First-principles data

Ge<sub>7</sub>Ta<sub>10</sub> (space group P-31m) by r²SCAN => mean net atomic charge of Ta from Bader analysis 0.85 e, mean net atomic charge of Ge from Bader analysis -1.22 e
Co2Pt (space group Cmcm) by r²SCAN => real part of the relative permittivity at 633 nm -11, imaginary part of the relative permittivity at 633 nm 31
CrHf<sub>2</sub>Pd (space group P4/mmm) by r²SCAN => Hf 5d PDOS per atom integrated over occupied states 3.0, occupied Hf 5d band centre relative to E<sub>F</sub> -2.37 eV, Cr 3d PDOS per atom integrated over occupied states 5.2, occupied Cr 3d band centre relative to E<sub>F</sub> -1.75 eV, Pd 4d PDOS per atom integrated over occupied states 9.2, occupied Pd 4d band centre relative to E<sub>F</sub> -4.07 eV
Ac<sub>2</sub>C<sub>2</sub>N<sub>4</sub>O (space group C2/c) by HSE06 => computed band-gap energy 4.84 eV
LaMg<sub>2</sub>Ru (space group Cmcm) by r²SCAN => energy width ΔE of the hyperbolic window 0.00 eV, average interband ε₂ between 800 and 2500 nm 34
Cd<sub>2</sub>Cl<sub>6</sub>CsK (space group Cmcm) by r2SCAN+rVV10 => volume per atom 26.8 A^3/atom
MgSn (space group Pmmn) by r²SCAN => volume-normalized absorption cross section of a small nanosphere in water (400–700 nm) 6.8 μm²/μm³, volume-normalized absorption cross section of a small nanosphere in water (700–1350 nm) 2.6 μm²/μm³
Sr2Ni4InSn3 (space group P-4m2) by r²SCAN => Ni 3d PDOS per atom integrated over occupied states 9.0, occupied Ni 3d band centre relative to E<sub>F</sub> -1.60 eV, In 5s PDOS per atom integrated over occupied states 1.3, occupied In 5s band centre relative to E<sub>F</sub> -5.66 eV, In 5p PDOS per atom integrated over occupied states 2.4, occupied In 5p band centre relative to E<sub>F</sub> -2.84 eV
Ba<sub>3</sub>PuTe<sub>4</sub> (space group Cmmm) by HSE06 => computed band-gap energy 0.00 eV
Au<sub>3</sub>In<sub>3</sub>Sr (space group Pmmn) by r²SCAN => strontium 4d density of states at the Fermi energy per eV per strontium atom 0.33, gold 5d density of states at the Fermi energy per eV per gold atom 0.073, indium 5s density of states at the Fermi energy per eV per indium atom 0.091, indium 5p density of states at the Fermi energy per eV per indium atom 0.39
Cu<sub>4</sub>Rh<sub>3</sub>Ti<sub>4</sub> (space group Immm) by r²SCAN => avg. Bader vol. (Ti) 9.7 Å3, avg. Bader vol. (Rh) 19.0 Å3, avg. Bader vol. (Cu) 13.9 Å3
Ba3Au2In7 (space group R-3m) by r²SCAN => avg. Bader vol. (Ba) 29.1 Å3, avg. Bader vol. (Au) 27.0 Å3, avg. Bader vol. (In) 28.5 Å3
La6Ni3Cu (space group P21/m) by r²SCAN => avg. Bader vol. (La) 29.7 Å3, avg. Bader vol. (Ni) 24.5 Å3, avg. Bader vol. (Cu) 27.0 Å3
N<sub>2</sub>NbZr (space group Pbcm) by r²SCAN => zirconium 4d density of states at the Fermi energy per eV per zirconium atom 0.43, niobium 4d density of states at the Fermi energy per eV per niobium atom 0.61, nitrogen 2p density of states at the Fermi energy per eV per nitrogen atom 0.080
Bi<sub>5</sub>Mg<sub>4</sub>Rh<sub>2</sub> (space group P2/m) by r²SCAN (remark: metallic, and in good metals electrons carry most of the heat) => Pugh's ratio B/G 4.76, longitudinal elastic wave velocity (v<sub>l</sub>) 2.68 km/s, speed of sound (transverse waves) 1.08 km/s, average sound velocity 1.23 km/s, Debye temperature θ<sub>D</sub> 126 K, κ<sub>min</sub> 0.32 W m-1 K-1
InNb<sub>3</sub>Ti (space group C2/m) by r²SCAN => interband imaginary permittivity ε″ at 3 eV 19, interband imaginary permittivity ε″ at 5 eV 11
LaRuZn (space group P-62m), ruthenium-99 Mössbauer spectra by r²SCAN => mean IS (vs. metallic Ru) -0.13 mm/s
Mn<sub>2</sub>Pt<sub>8</sub>Ta (space group C2/m) by r²SCAN => modulus of the Mn atomic spin moment with SO coupling 4.01 Bohr magnetons
CoNb<sub>2</sub>O<sub>6</sub> (cobalt niobate) (space group P4<sub>2</sub>/mnm) by r2SCAN+U => ρ 5.48 g/cc; vs lab value: CoNb2O6 (Pbcn): density 5.56 g/cm³
In<sub>2</sub>Se<sub>5</sub>Sn<sub>2</sub> (space group C2/m) by r2SCAN+rVV10 shifted to the HSE06 gap => static index of refraction (electronic only) 3.56, electronic contribution to the dielectric constant 12.6, n at 589 nm 3.73, long-wavelength birefringence 0.887, 589 nm birefringence 1.392, direct absorption edge (α = 1 μm⁻¹) 0.66 eV
Ag<sub>5</sub>La<sub>2</sub>Zn<sub>5</sub> (space group Pmmm) by r²SCAN => energy width ΔE of the hyperbolic window 0.00 eV, average interband ε₂ between 800 and 2500 nm 43
LaMgSiH (space group P4/nmm) by r²SCAN => N(E<sub>F</sub>) 0.029 per eV per atom
stannite copper cobalt germanium sulfide by r²SCAN => bulk elastic modulus 84 GPa
tetragonal ErPaV₂O₈ (space group I4̄, No. 82) by HSE06 (remark: 4f levels left out) => computed band-gap energy 2.22 eV
K2LiAsS4 (space group Fddd) by r2SCAN+rVV10 => minimum arsenic–sulfur bond distance d<sub>min</sub> 2.17 Å, minimum lithium–sulfur bond distance d<sub>min</sub> 2.39 Å, minimum potassium–sulfur bond distance d<sub>min</sub> 3.30 Å
CoI<sub>10</sub>La<sub>6</sub> (space group P-1) by r2SCAN+rVV10 => net magnetization 0.00 μB/atom
BaY4Au5 (space group P4/mmm) by r²SCAN => avg. Bader vol. (Ba) 26.6 Å3, avg. Bader vol. (Y) 15.6 Å3, avg. Bader vol. (Au) 31.1 Å3
Bi<sub>3</sub>FSr<sub>5</sub> (space group I4/mcm) by HSE06 => computed band-gap energy 0.52 eV
C<sub>12</sub>H<sub>8</sub>N<sub>4</sub>Nd<sub>2</sub>O<sub>14</sub> (space group C2/c) by r2SCAN+rVV10 => stiffness coefficient c<sub>46</sub> -5.1 GPa
GePt<sub>3</sub>Si<sub>2</sub> (space group P2<sub>1</sub>/m) by HSE06 => computed band-gap energy 0.00 eV
Sr2CeS4 (space group Pbam) by r2SCAN+rVV10 => hole effective mass along b 1.8 m₀, hole effective mass along c 3.1 m₀, effective mass of holes in the a direction 3.8 m₀
Ba<sub>2</sub>Ga<sub>2</sub>O<sub>7</sub>Si (space group P2<sub>1</sub>) by r²SCAN => stiffness coefficient c<sub>46</sub> -0.8 GPa